Calculations on the etch step (*Si)2(*SiCl)SnCl + HCl(g) → (*Si)(*SiCl)SnCl2 + *SiH (HCl breaking the Sn-Si back bond; Sn in place of the reacting Si atom) on Cl-terminated Si(100)-(2×1) (one Cl per dimer atom) (A_cell = 1.18 nm²) with r2SCAN+rVV10 yield a zero-point correction to the activation barrier (from the adsorbed state) of -0.09 eV, a zero-point correction to the transition-state energy (relative to the separated reactants) of -0.06 eV, a zero-point correction to the adsorption energy before reaction of 0.03 eV and a zero-point correction to the reaction energy (from the separated reactants to the product) of 0.05 eV.
With r2SCAN+rVV10, we obtain for the etch step (*O)3SnF + HF(g) → (*O)2SnF2···*OH (HF adding across the Sn-O back bond; Sn in place of the reacting Si atom) on α-cristobalite SiO₂ cut along the (101) plane and hydroxylated to 4.9 Q³ Si–OH groups per nm² (A_cell = 1.63 nm²) (remark: a lower adsorbed state, with the proton already passed, may exist) a zero-point correction to the activation barrier (from the adsorbed state) of -0.03 eV and a zero-point correction to the adsorption energy before reaction of 0.04 eV.